{"compound": "fluorinated (001) surface of monoclinic HfO2, 7.6 bridging F per nm², with 0.9 O per nm² subsequently replaced by 2 F each", "system": "recoil ejection of HfF3 from the surface, HfF3 (bridging ligands included) given a 23.94 eV kick normal to and out of the surface, 4 Hf-O and 3 F-Hf bonds to the surface, Hf lying 2.30 Å below the top atom, 1.06 nm² lateral cell, 0 K, one MD run, desorbing fragment = kicked atoms with retained ligands, minus any fragments that broke loose", "method": "r2SCAN molecular dynamics", "remark": "may be off, as the trajectory didn't conserve energy well", "normal kinetic energy of the departing fragment at 109.7 fs [eV]": 7.65, "normal kinetic energy of the departing fragment at 132.56 fs [eV]": 5.74, "normal kinetic energy of the departing fragment at 155.92 fs [eV]": 4.78, "normal kinetic energy of the departing fragment at 183.44 fs [eV]": 3.26, "normal kinetic energy of the departing fragment at 214.03 fs [eV]": 3.23, "normal kinetic energy of the departing fragment at 246.94 fs [eV]": 3.24}
{"compound": "2×1-reconstructed Si0.5Ge0.5(100) with one H on each dimer atom, modified by adding O at 1.6 per nm²", "system": "recoil ejection of SiO2 from the surface, kick along the outward normal to the group SiO2 as a whole with ligands that it shared with its neighbours, which has 1 Si-Si, 1 Si-Ge and 2 O-Si bonds to the surface and whose Si lies 2.70 Å below the highest atom, 1.22 nm² cell at 0 K, one trajectory after a recoil of 13.35 eV, the departing fragment being the kicked atoms with any ligands that hung on them, less any that have broken away", "method": "r2SCAN molecular dynamics", "normal kinetic energy of the departing fragment at 102.41 fs [eV]": 1.36, "normal kinetic energy of the departing fragment at 127.91 fs [eV]": 0.90, "normal kinetic energy of the departing fragment at 160.91 fs [eV]": 0.35, "normal kinetic energy of the departing fragment at 220.91 fs [eV]": 0.51, "normal kinetic energy of the departing fragment at 222.41 fs [eV]": 0.51, "normal kinetic energy of the departing fragment at 223.91 fs [eV]": 0.51}
{"compound": "clean Al(111) surface after addition of 14.5 Cl/nm²", "system": "recoil ejection of Cl from the surface, kick along the outward normal to the Cl atom, which has 1 Cl-Al bond to the surface and is outermost, 0.83 nm² cell at 0 K, one trajectory after a recoil of 4.307 eV, the departing fragment being the kicked atoms with any ligands that hung on them, less any that have broken away", "method": "r2SCAN molecular dynamics", "normal kinetic energy of the departing fragment at 254.03 fs [eV]": 0.28, "normal kinetic energy of the departing fragment at 347.09 fs [eV]": 0.00}
{"compound": "fluorinated m-ZrO2(001) (7.5 bridging F nm⁻²)", "system": "recoil ejection of ZrF from the surface, collective outward surface-normal recoil of 12.28 eV on ZrF with its co-shared ligands, 4 Zr-O, 1 Zr-F and 1 F-Zr substrate bonds, Zr 1.14 Å below the highest atom, 1.07 nm² cell, 0 K, one trajectory, ejecta = kicked atoms and ligands that came along, less those that separated", "method": "r2SCAN molecular dynamics", "remark": "may be off, as the trajectory didn't conserve energy well", "normal kinetic energy of the departing fragment at 149.72 fs [eV]": 0.37, "normal kinetic energy of the departing fragment at 212.71 fs [eV]": 0.30}
{"compound": "initially bare Si(100), with buckled dimers (p(2×2)), then modified (added HF: 6.8 per nm²)", "system": "recoil ejection of F from the surface, kick along the outward normal to the F atom, which has 1 F-Si bond to the surface and is outermost, 1.18 nm² cell at 0 K, one trajectory after a recoil of 7.334 eV, the departing fragment being the kicked atoms with any ligands that hung on them, less any that have broken away", "method": "r2SCAN molecular dynamics", "normal kinetic energy of the departing fragment at 6.5 fs [eV]": 5.65, "normal kinetic energy of the departing fragment at 14.32 fs [eV]": 3.43, "normal kinetic energy of the departing fragment at 23.31 fs [eV]": 1.84, "normal kinetic energy of the departing fragment at 39.81 fs [eV]": 0.36}
{"compound": "clean W(110) surface after addition of 28.3 H/nm²", "system": "recoil ejection of WH from the surface, kick along the outward normal to the group WH as a whole, which has 10 W-W and 4 W-H bonds to the surface and whose W lies 1.73 Å below the highest atom, 0.85 nm² cell at 0 K, one trajectory after a recoil of 11.28 eV, the departing fragment being the kicked atoms with any ligands that hung on them, less any that have broken away", "method": "r2SCAN molecular dynamics", "normal kinetic energy of the departing fragment at 178.2 fs [eV]": 0.66, "normal kinetic energy of the departing fragment at 249.14 fs [eV]": 0.35, "normal kinetic energy of the departing fragment at 332.56 fs [eV]": 0.34, "normal kinetic energy of the departing fragment at 420.19 fs [eV]": 0.29}
{"compound": "a-InGaZnO4, initially bare, after adding HCl at 12.0 nm⁻²", "system": "recoil ejection of Ga(OH2) from the surface, single trajectory, 20.41 eV kick to the whole Ga(OH2) group along the outward normal (4 Ga-O surface bonds, Ga 6.90 Å below the topmost atom), 1.16 nm² cell at 0 K, fragment taken as the kicked atoms with the ligands they carried, less any lost on the way", "method": "r2SCAN molecular dynamics", "remark": "may be off, as the trajectory didn't conserve energy well; a learned potential made the glass", "normal kinetic energy of the departing fragment at 78.57 fs [eV]": 4.91, "normal kinetic energy of the departing fragment at 95.56 fs [eV]": 2.38, "normal kinetic energy of the departing fragment at 122.76 fs [eV]": 1.30, "normal kinetic energy of the departing fragment at 147.21 fs [eV]": 3.09, "normal kinetic energy of the departing fragment at 165.12 fs [eV]": 4.13, "normal kinetic energy of the departing fragment at 180.3 fs [eV]": 4.95}